DFT results

hcp Zr | r²SCAN | formation energy: 0.01 eV per atom
Ca2LuSbO6 in R3 | r2SCANh | formation energy: -2.94 eV per atom
cobalt indium chloride (CoInCl3) in Pnma | r2SCAN+U | formation energy: -0.99 eV per atom
Ba3UAs4 in I-43m | GGA-PBE | formation energy: -0.68 eV per atom
U2NSe2 in Pmmn | r²SCAN | formation energy: -1.71 eV per atom
manganese fluoride (MnF2) in I41/amd | r2SCAN+U+rVV10 | formation energy: -2.89 eV per atom [measured: MnF2 (P42/mnm): formation enthalpy -795.5 kJ/mol (298 K)]
ArCrI3 in P63/mmc | GGA-PBE | formation energy: -0.34 eV per atom
cobalt iron fluoride (CoFeF6) in P2/c | r2SCAN+U | formation energy: -2.38 eV per atom
LiMn6Ge4Bi2 in Amm2 | r²SCAN | formation energy: 0.00 eV per atom
Li2SrMgP2 in P-3m1 | r2SCANh | formation energy: -1.00 eV per atom
titanium rhenium boride (Ti2ReB3) in Cmcm | r²SCAN | formation energy: -0.87 eV per atom
KAuCO3 in Cmmm | HSE06+D3 | formation energy: -1.25 eV per atom
KPbBrF2 in I4mm | r2SCAN+rVV10 | formation energy: -2.37 eV per atom
Sn5S2I6 in C2/m | HSEsol | formation energy: -0.51 eV per atom
potassium copper platinum chloride (KCuPtCl6) in R3 | r2SCAN+rVV10 | formation energy: -1.02 eV per atom
lutetium magnesium gallium boride (Lu3Mg3Ga2B) in P-62m, NSP calculation | r²SCAN | formation energy: -0.33 eV per atom
Tb-Mg compound TbMg2 in P6/mmm | GGA-PBE | formation energy: -0.08 eV per atom
Ca4AsBr5 in C2/m | HSEsol | formation energy: -2.05 eV per atom
Ca-Pd compound Ca4Pd3 in P6/mmm | r²SCAN | formation energy: -0.30 eV per atom
Mn7ThO12 in P1 | r²SCAN | formation energy: -2.30 eV per atom
NaNbN2 in P63/mmc | r²SCAN | formation energy: -0.97 eV per atom
Mn2Ge3O8 in P4332 | r2SCAN+U+rVV10 | formation energy: -1.96 eV per atom
lithium tin fluoride (Li2SnF6) in Cmce | GGA-PBE | formation energy: -2.71 eV per atom
AgP2O6 in P21 | r²SCAN | formation energy: -1.76 eV per atom